Compound  Case  Method  Remark  Result
N vacancy close to the Si(001)/Si₃N₄ interface  0.5 Å into the Si from interface 2, at a site bonded to 3 Si  TASK  one site in one model; one charge is only metastable; the carrier is trapped on other atoms nearby; its rebonding leaves an atom further out short of a bond; the same calculation in HSE06 missed its lab check  energy of the +1/0 charge transition level above the valence-band maximum of silicon -0.22 eV
a Si vacancy near the interface of SiO2 on Si(001) (model 3)  3.3 Å into the Si from interface 2, at a site bonded to 4 Si  TASK  one site in one model; one charge is only metastable; the defect moves or rebonds away from this site; a nearby site is lower; its rebonding leaves an atom further out short of a bond; the same calculation in HSE06 missed its lab check  energy of the +2/+1 charge transition level above the valence-band maximum of silicon -0.43 eV
B on Si's site with added H near the interface of Si4O5N2 on Si(001)  1.1 Å into the Si from interface 1  HSE06  one site in one model; one charge is only metastable; this method missed its lab check  energy of the +2/0 charge transition level above the valence-band maximum of silicon -0.26 eV
O vacancy near the interface of HfO2/SiO2 on Si(001) (model 2)  1.1 Å into the amorphous HfO2 from interface 3, the second interface of SiO2 with HfO2, at a site bonded to 2 Hf + 1 Si  TASK  one site in one model; one charge is only metastable; the same calculation in HSE06 missed its lab check  energy of the +1/0 charge transition level above the valence-band maximum of silicon -0.79 eV
silicon vacancy (V_Si) in the vicinity of the Si(001)-HfO₂ interface  3.0 Å into the Si from interface 2, the lower (001) face of Si against HfO2, at a site bonded to 4 Si  TASK  one site in one model; one charge is only metastable; a nearby site is lower; a lower state of another sort isn't counted; not converged with the cell's size; the same calculation in HSE06 missed its lab check  energy of the +2/+1 charge transition level above the valence-band maximum of silicon -0.33 eV